Calculated properties

Q: What does HSE06 give for the Zr–F complex (Zr_Hf–F_O) in baddeleyite-type HfO₂?
A: The (1+/0) defect level above the top of the valence band is 5.19 eV, the donor ionization energy (1+/0) is 0.49 eV, the acceptor ionization energy (0/1-) is 5.61 eV and the (0/1-) defect level below the bottom of the conduction band is 0.07 eV.

Task: estimate the r2SCAN with HSE06 band edges result for the O vacancy in Sr₃B₆O₁₁F₂ [P2₁, no. 4] (position 2a, x/a = 0.31, y/b = 0.02, z/c = 0.69) (remark: further charges may be stable).
Answer: (2+/0) defect level above the top of the valence band 3.58 eV and (2+/0) defect level below the bottom of the conduction band 3.66 eV

Q: What does HSE06 give for the vacancy–F complex (V_Ge–F_O) in α-quartz GeO₂ [P3₁21, no. 152] (remark: F_O–v_Ge can rearrange into a lower defect)?
A: The acceptor ionization energy (0/1-) is 3.01 eV and the (0/1-) defect level below the bottom of the conduction band is 2.46 eV.

Q: What does r2SCAN with HSE06 band edges give for the N self-interstitial in rock-salt YN [Fm3̄m, no. 225]?
A: The (1+/0) defect level above the top of the valence band is 0.64 eV, the donor ionization energy (1+/0) is 0.45 eV, the acceptor ionization energy (0/1-) is 0.87 eV and the (0/1-) defect level below the bottom of the conduction band is 0.23 eV.

Q: What does r2SCAN with HSE06 band edges give for the O self-interstitial in Pb₆B₁₀O₂₁ [P1̄, no. 2] (remark: further charges may be stable)?
A: The (2+/0) defect level above the top of the valence band is 0.52 eV, the (2+/0) defect level below the bottom of the conduction band is 3.84 eV, the acceptor ionization energy (0/1-) is 1.35 eV, the (0/1-) defect level below the bottom of the conduction band is 3.01 eV, the (1-/2-) defect level above the top of the valence band is 1.83 eV and the (1-/2-) defect level below the bottom of the conduction band is 2.53 eV.

Task: estimate the r2SCAN with HSE06 band edges result for O vacancy in La3YO6 [R-3] (site 18f at 0.03 0.21 0.41) (remark: further charges may be stable).
Answer: (2+/1+) defect level above the top of the valence band 2.94 eV, (2+/1+) defect level below the bottom of the conduction band 2.44 eV, (1+/0) defect level above the top of the valence band 4.16 eV and donor ionization energy (1+/0) 1.22 eV

Task: estimate the r2SCAN+rVV10 with HSE06 band edges result for Te-site N in copper indium aluminum telluride Cu₂InAlTe₄ [I4̄2m, no. 121].
Answer: acceptor ionization energy (0/1-) 0.05 eV and (0/1-) defect level below the bottom of the conduction band 1.15 eV

Task: estimate the r2SCAN+rVV10 with HSE06 band edges result for S-site Cl in hafnium sulfide HfS₂ [R3̄m, no. 166].
Answer: (1+/0) defect level above the top of the valence band 1.76 eV and donor ionization energy (1+/0) 0.02 eV

Q: What does HSE06 give for a Te-on-Ge antisite in Sc₂GeTe₄ [C2/m, no. 12] (remark: further charges may be stable)?
A: The (2+/0) defect level above the top of the valence band is 0.40 eV, the (2+/0) defect level below the bottom of the conduction band is 0.40 eV, the (0/2-) defect level above the top of the valence band is 0.55 eV and the (0/2-) defect level below the bottom of the conduction band is 0.25 eV.

Q: What does DD-RSH-CAM give for a Se-on-Zn antisite in ordered ZnSe₀.₂S₀.₈ [I4̄m2, no. 119] (Wyckoff 4e, x = 0, y = 0, z = 0.2)?
A: The (1-/2-) defect level above the top of the valence band is 2.67 eV and the (1-/2-) defect level below the bottom of the conduction band is 1.03 eV.

Q: What does r2SCAN with HSE06 band edges give for Pd-site Er in tantalum palladium selenide Ta₂Pd₃Se₈ [Pbam, no. 55] (Wyckoff site 4g, x = 0.14, y = 0.28, z = 0) (remark: 4f levels left out)?
A: The (1+/0) defect level above the top of the valence band is 0.83 eV and the donor ionization energy (1+/0) is 0.41 eV.

Task: estimate the r2SCAN with HSE06 band edges result for Mg-site Ce in MgGeN₂ [Cm, no. 8] (position 2a, x/a = 0.25, y/b = 0, z/c = 0.75) (remark: further charges may be stable).
Answer: (2+/1+) defect level above the top of the valence band 1.18 eV and (2+/1+) defect level below the bottom of the conduction band 1.58 eV

Task: estimate the r2SCAN+rVV10 with HSE06 band edges result for a Pd-on-Ge antisite in PdGeSeS₂ [C2/m, no. 12].
Answer: (1+/0) defect level above the top of the valence band 0.27 eV, donor ionization energy (1+/0) 1.77 eV, acceptor ionization energy (0/1-) 1.00 eV, (0/1-) defect level below the bottom of the conduction band 1.04 eV, (1-/2-) defect level above the top of the valence band 1.75 eV and (1-/2-) defect level below the bottom of the conduction band 0.29 eV

Q: What does HSE06 give for the Zn vacancy in Li₃Zn₂SbO₆ [C2/m, no. 12] (remark: further charges may be stable)?
A: The (2+/2-) defect level above the top of the valence band is 0.80 eV and the (2+/2-) defect level below the bottom of the conduction band is 3.75 eV.

Task: estimate the DD-RSH-CAM result for interstitial H in TlLuTe2 [R-3m].
Answer: acceptor ionization energy (0/1-) 0.00 eV and (0/1-) defect level below the bottom of the conduction band 1.00 eV

Q: What does r²SCAN give for the N–Mg complex (N_O–Mg_In) in cubic In₂O₃ (remark: at or just beyond a band edge in HSE06)?
A: The (1-/2-) defect level above the top of the valence band is 1.96 eV.